Simulation summary

Q: What does HSE06 give for P substituting for S (next to 1 Ag, 1 Ge and 2 Rh) in AgRhGeS4 (Imma) (1 in 16) (remark: doubtful)?
A: The total magnetic moment per cell is 0.500 Bohr magnetons and the largest atomic spin magnetic moment is 0.101 Bohr magnetons.